With DFT (r2SCAN), we obtain for Mg2ZrZn in P4mm an absorption of a small sphere in water (400 to 700 nm) of 11 μm²/μm³ and an absorption of a small sphere in water (700 to 1350 nm) of 4.9 μm²/μm³.